DFT (PBEsol) gives chlorine on the oxygen site in rhombohedral Na2LaO6I (#148) (1 of 18 replaced) a substitution energy of 1.2 eV.
HSE06 hybrid DFT predicts that MnFe3Ni (R3m) has a density of states within about 0.2 eV of the Fermi level of 0.428 states/eV per atom, a spin polarisation near the Fermi level of -53.23 % and a largest spin moment on one atom of 3.470 μB.
DFT (PBEsol) gives hexagonal Zr2V3Pt (#194) a volume of 16 Å³ per atom.
DFT (PBEsol) predicts that a (110)-oriented surface of cubic TiRuCoGe (#216) (film thickness 8.4 Å) has a mean distance to the nearest neighbour of 2.459 Å, a distance between the film's outermost nuclei of 6.540 Å and a shortest distance between two atoms of 2.370 Å.
DFT (PBEsol) predicts that cubic AgInBi (#216) has a formation energy of 0.0 eV per atom.
vdW-DF-cx predicts that monoclinic PdNb2Se6 (#12) has a density of states within about 0.4 eV of the Fermi level of 0.238 states/eV per atom.
DFT (PBEsol) predicts that the (10-10) surface of Ta2RuN3 (P-62m) (4.4 Å film) has a calculated band gap of 0.0 eV.
PET-OMAD-S (machine-learned potential) predicts that triclinic Ag2HgSnS2Se2 (#1) has an elastic Debye temperature of 165.6 K.
r2SCAN meta-GGA gives a (100)-oriented surface of tetragonal CoPt3 (#139) (film thickness 5.7 Å) (remark: doubtful) a spin polarisation near the Fermi level of -33.19 %.
r2SCAN meta-GGA predicts that the (010) surface of KHO (P21/c) (7.9 Å film) has a calculated smallest direct gap of 3.562 eV.
SCAN+rVV10 gives nitrogen on the phosphorus site (site 1 of 8) in rhombohedral Ga3Al3B2P8 (#160) (1 of 24 replaced) a calculated widest gap near the Fermi level of 0.983 eV and a calculated gap between filled and empty levels of 0.983 eV.
r2SCAN meta-GGA gives Ta substituting for Mo in A15 Mo3Ge (Pm-3n) (1 in 24) a density of states within about 0.4 eV of the Fermi level of 0.477 states/eV per atom.
r2SCAN meta-GGA predicts that copper on the zinc site in cubic MoZn6 (#225) (1 of 24 replaced) has a substitution energy of 1.0 eV.
r2SCAN meta-GGA gives the (100) surface of Cs2OsO2Cl4 (I4/mmm) (14.4 Å film) a surface energy of 0.1 J/m².
MS2 predicts that La4Cu6ZnCdSn8 (I-42m) has a formation energy of -0.5 eV per atom.
MACE-MPA-0 (machine-learned potential) predicts that bismuth on the silicon site in rhombohedral Co3Al3Si (#166) (1 of 4 replaced) has a substitution energy of 2.5 eV.
HISS gives a (101)-oriented surface of tetragonal Sc3Pt2In (#123) (film thickness 6.3 Å) (remark: doubtful) a density of states within about 0.2 eV of the Fermi level of 0.733 states/eV per atom.
DFT (PBEsol) gives a (001)-oriented surface of tetragonal TiPd8 (#139) (film thickness 5.8 Å) a surface energy of 2.0 J/m².
HSE06 hybrid DFT predicts that a (110)-oriented surface of tetragonal Ta2MnFe (#123) (film thickness 6.4 Å) has a work function of 4.6 eV.
HSE06 hybrid DFT gives the (101) surface of Pd5Ni (P4/mmm) (5.3 Å film) a magnetic moment of 0.5 μB per atom.
DFT-LDA predicts that a (100)-oriented surface of orthorhombic PdAu2Al6 (#71) (film thickness 4.2 Å) has a density of states within about 0.2 eV of the Fermi level of 0.567 states/eV per atom.
r²SCAN+SOC predicts that a (100)-oriented surface of tetragonal La4Ag3Sn (#139) (film thickness 13.5 Å) (remark: doubtful: it includes the strain energy of another functional's geometry) has a surface energy of 0.8 J/m².
mBEEF gives a (100)-oriented surface of orthorhombic BaPtNiAl5 (#44) (film thickness 4.1 Å) (remark: doubtful: it includes the strain energy of another functional's geometry) a surface energy of 1.2 J/m².
r2SCAN meta-GGA predicts that trigonal LaGa2SiGe (#156) has a volume of 22 Å³ per atom.